{"compound": "tricopper germanide (Cu3Ge)", "space_group": "I4/mmm, No. 139", "system": "(100) slab, film 14.7 angstroms in thickness", "method": "HISS", "remark": "doubtful", "density of states within about 0.2 eV of the Fermi energy [states/eV per atom]": 0.302}
{"compound": "Cs3Rb2AuBi2 (10-10) surface", "space_group": "R-3m, No. 166", "system": "film 9.1 angstroms in thickness", "method": "GGA-PBEsol", "computed VBM–CBM gap [eV]": 0.0}
{"compound": "SrMg6Au4", "space_group": "P-6m2", "system": "neutral Mg vacancy (12-fold site), 33-atom cell, from the pure elements", "method": "MACE-MPA-0 (machine-learned potential)", "E_form [eV]": 1.2}
{"compound": "Nb4Mn4Ni4Al3Ga", "space_group": "P-43m", "method": "LDA", "ΔE_f [eV per atom]": -0.3}
{"compound": "GdIr2Si2", "space_group": "I4/mmm", "system": "As substituting for Si, 1 in 10", "method": "GGA-PBEsol", "remark": "not the ground state", "unit-cell edge length a [Å]": 4.048, "cell length c [Å]": 9.998, "doped-site bond distance d_avg, averaged over the 5 nearest neighbours [Å]": 2.469, "lattice volume change on a per-atom basis [%]": 0.526}
{"compound": "Y2ScInN4", "space_group": "Pmm2, No. 25", "system": "As_N center (next to 3 In, 2 Sc and 1 Y), site fraction 1/16", "method": "HSE", "remark": "doubtful: it includes the strain energy of another functional's geometry", "substitutional energy [eV]": 2.4}
{"compound": "NbRuCu (110) surface", "space_group": "I4mm, No. 107", "system": "film 6.8 angstroms in thickness", "method": "r²SCAN+D3(BJ)-ATM", "work function φ [eV]": 4.6}
{"compound": "NaLi5Te2F2", "space_group": "I4/mmm, No. 139", "method": "GGA-PBEsol", "remark": "doubtful", "hole conductivity effective mass (directional harmonic mean) [m0]": 0.345}
{"compound": "NiAs-type AlP", "space_group": "P63/mmc", "system": "Bi substituting for Al, 1 in 24", "method": "rMS-RPBEl", "density of states within about 0.4 eV of the Fermi energy [states/eV per atom]": 0.147}
{"compound": "Zr4AsN2S", "space_group": "P-6m2", "system": "(11-20) surface, 6.8 Å film", "method": "HSE", "density of states within about 0.2 eV of the Fermi energy [states/eV per atom]": 0.355}
{"compound": "Ti4In2C", "space_group": "I41/amd", "system": "(001) surface, 12.7 Å film", "method": "BLYP", "computed VBM–CBM gap [eV]": 0.0}
{"compound": "rhombohedral perovskite LaCuO3", "system": "Co_Cu center, site fraction 1/8", "method": "r²SCAN", "unit-cell edge length a [Å]": 5.502, "cell length c [Å]": 13.16, "doped-site bond distance d_avg, averaged over the 6 nearest neighbours [Å]": 1.929, "lattice volume change on a per-atom basis [%]": 0.397}
{"compound": "In2NAs (110) surface", "space_group": "Pmc21, No. 26", "system": "film 6.7 angstroms in thickness", "method": "GGA-PBEsol", "computed minimum direct energy gap [eV]": 0.957}
{"compound": "Ti4SiC2Sb (11-20) surface", "space_group": "P-6m2, No. 187", "system": "film 6.2 angstroms in thickness", "method": "r²SCAN+SOC", "density of states within about 0.2 eV of the Fermi energy [states/eV per atom]": 0.560}
{"compound": "InSn2", "space_group": "I4/mmm, No. 139", "method": "r²SCAN+rVV10+SOC", "density of states within about 0.2 eV of the Fermi energy [states/eV per atom]": 0.491}
{"compound": "BiAs3Se6 (010) surface", "space_group": "P21/m, No. 11", "system": "film 7.7 angstroms in thickness", "method": "r²SCAN", "remark": "doubtful: it includes the strain energy of another functional's geometry", "surface energy γ [J m-2]": 0.2}
{"compound": "barium nickel trioxide (BaNiO3)", "space_group": "P63mc, No. 186", "system": "Pb_Ni center, site fraction 1/6", "method": "PBE0", "computed max. energy gap near E_F [eV]": 3.882, "computed occupied-unoccupied gap [eV]": 3.882}
{"compound": "InNiO3", "space_group": "R3c, No. 161", "method": "EV93", "magnetic moment [μ_B/atom]": 0.2}
{"compound": "ScRhGe", "space_group": "Pnma, No. 62", "method": "WC", "density of states within about 0.4 eV of the Fermi energy [states/eV per atom]": 0.493}
{"compound": "Mg2PtSn", "space_group": "P4/mmm", "system": "Al substituting for Pt, 1 in 8", "method": "HSE", "remark": "doubtful: it includes the strain energy of another functional's geometry", "substitutional energy [eV]": 2.2}
{"compound": "LaRuIn4", "space_group": "Pmma, No. 51", "method": "GGA-PBEsol", "bulk modulus K [GPa]": 82}
{"compound": "Cr5B2P", "space_group": "Fmmm, No. 69", "system": "Sb_Cr center (9-fold site), site fraction 1/20", "method": "HSE", "density of states within about 0.4 eV of the Fermi energy [states/eV per atom]": 0.568}
{"compound": "PtTeCl2", "space_group": "P21/m, No. 11", "system": "Se_Cl center (1-fold site), site fraction 1/16", "method": "r²SCAN", "total magnetization of the cell [μB]": 1, "highest spin magnetic moment among all atomic sites [μB]": 0.414}
{"compound": "H2CuFe2As2O10", "space_group": "P-1", "system": "Sb substituting for As, 1 in 4", "method": "HSE", "remark": "not the ground state; doubtful", "computed max. energy gap near E_F [eV]": 3.466, "computed occupied-unoccupied gap [eV]": 3.466, "total magnetization of the cell [μB]": 20, "highest spin magnetic moment among all atomic sites [μB]": 4.262}